First-principles data

compound & space group & functional & result \\
\hline
K2Mg2S3 & C2/c & r2SCAN+rVV10 & mean Bader basin volume (K) 21.5 Å³; mean Bader basin volume (Mg) 6.4 Å³; mean Bader basin volume (S) 40.3 Å³ \\
V6Rh5Pt & Immm & DFT-r2SCAN & mean Bader basin volume (V) 9.9 Å³; mean Bader basin volume (Rh) 17.1 Å³; mean Bader basin volume (Pt) 19.4 Å³ \\
RuCuO₄ & Pnc2 & r2SCAN+U & mean Bader basin volume (Cu) 8.2 Å³; mean Bader basin volume (Ru) 9.5 Å³; mean Bader basin volume (O) 10.8 Å³ \\
perovskite samarium chromite & - & r2SCAN+U & mean Bader basin volume (Sm) 14.5 Å³; mean Bader basin volume (Cr) 7.4 Å³; mean Bader basin volume (O) 11.6 Å³ \\
Nb₂MnCa₂O₈ & C2/c & r2SCAN+U & mean Bader basin volume (Ca) 11.5 Å³; mean Bader basin volume (Mn) 10.4 Å³; mean Bader basin volume (Nb) 9.6 Å³; mean Bader basin volume (O) 13.9 Å³ \\
CuLuRbS₃ & Cmcm & DFT-r2SCAN & mean Bader basin volume (Rb) 27.4 Å³; mean Bader basin volume (Lu) 13.5 Å³; mean Bader basin volume (Cu) 12.8 Å³; mean Bader basin volume (S) 30.5 Å³ \\
Mn₃ScP₂ & C2/m & DFT-r2SCAN & mean Bader basin volume (Sc) 10.9 Å³; mean Bader basin volume (Mn) 11.6 Å³; mean Bader basin volume (P) 18.3 Å³ \\
GaPdV₆ & Pm-3 & DFT-r2SCAN & mean Bader basin volume (V) 12.0 Å³; mean Bader basin volume (Pd) 20.2 Å³; mean Bader basin volume (Ga) 17.6 Å³ \\
Tb10B2Br15 & P-1 & r2SCAN+rVV10 & mean Bader basin volume (Tb) 17.9 Å³; mean Bader basin volume (B) 23.0 Å³; mean Bader basin volume (Br) 35.2 Å³ \\
Sr2ZnGa3Al4 & P-4m2 & DFT-r2SCAN & mean Bader basin volume (Sr) 19.2 Å³; mean Bader basin volume (Zn) 22.6 Å³; mean Bader basin volume (Ga) 29.8 Å³; mean Bader basin volume (Al) 14.8 Å³ \\
Ca3SiO & Imma & DFT-r2SCAN & mean Bader basin volume (Ca) 14.1 Å³; mean Bader basin volume (Si) 46.3 Å³; mean Bader basin volume (O) 15.2 Å³ \\
Ca5Ga2Sn5 & C2/m & DFT-r2SCAN & mean Bader basin volume (Ca) 15.5 Å³; mean Bader basin volume (Ga) 25.1 Å³; mean Bader basin volume (Sn) 39.9 Å³ \\
Cs₅AsS₄Cl₂ & Amm2 & r2SCAN+rVV10 & mean Bader basin volume (Cs) 38.9 Å³; mean Bader basin volume (As) 14.6 Å³; mean Bader basin volume (S) 37.3 Å³; mean Bader basin volume (Cl) 37.3 Å³ \\
Li₅CuP₃O₁₁ & P-1 & r2SCAN+U & mean Bader basin volume (Li) 3.3 Å³; mean Bader basin volume (Cu) 11.6 Å³; mean Bader basin volume (P) 2.8 Å³; mean Bader basin volume (O) 16.7 Å³ \\
In₂SrI₈ & C2/m & r2SCAN+rVV10 & mean Bader basin volume (Sr) 20.6 Å³; mean Bader basin volume (In) 21.6 Å³; mean Bader basin volume (I) 53.3 Å³ \\
CoSrF₄ & Ama2 & r2SCAN+U & mean Bader basin volume (Sr) 18.0 Å³; mean Bader basin volume (Co) 8.9 Å³; mean Bader basin volume (F) 14.6 Å³ \\